DFT results

* cubic K3BiTe3 (space group P2_13, #198), temperature: 300 K: r2SCAN+rVV10 cutoff frequency for 50% of the phonon heat transport in 100 nm grains 19 cm^-1, cutoff frequency for 90% of the phonon heat transport in 100 nm grains 45 cm^-1
* orthorhombic GdFeO3, temperature: 300 K: r2SCAN+U cutoff frequency for 50% of the phonon heat transport in 100 nm grains 75 cm^-1, cutoff frequency for 90% of the phonon heat transport in 100 nm grains 286 cm^-1
* orthorhombic CaGa2S4 (space group Cccm, #66), temperature: 300 K: r2SCAN cutoff frequency for 50% of the phonon heat transport in 100 nm grains 73 cm^-1, cutoff frequency for 90% of the phonon heat transport in 100 nm grains 179 cm^-1
* tetragonal ordered Mg0.5Hg0.5Te (space group P-4m2, #115), temperature: 300 K: r2SCAN+rVV10 cutoff frequency for 50% of the phonon heat transport in 100 nm grains 40 cm^-1, cutoff frequency for 90% of the phonon heat transport in 100 nm grains 79 cm^-1
* ZnFeP2O7 (space group P-1), at 600 K: r2SCAN+U cutoff frequency for 50% of the phonon heat transport in 100 nm grains 84 cm^-1, cutoff frequency for 90% of the phonon heat transport in 100 nm grains 478 cm^-1
* Ti(PO4)F (space group C2/c), at 600 K: r2SCAN cutoff frequency for 50% of the phonon heat transport in 100 nm grains 96 cm^-1, cutoff frequency for 90% of the phonon heat transport in 100 nm grains 388 cm^-1
* demicheleite-(Br) (BiSBr) (space group Pnma), at 300 K: r2SCAN+rVV10 cutoff frequency for 50% of the phonon heat transport in 100 nm grains 38 cm^-1, cutoff frequency for 90% of the phonon heat transport in 100 nm grains 104 cm^-1
* ZnAl4O7 (space group C2/c), at 300 K: r2SCAN cutoff frequency for 50% of the phonon heat transport in 100 nm grains 119 cm^-1, cutoff frequency for 90% of the phonon heat transport in 100 nm grains 454 cm^-1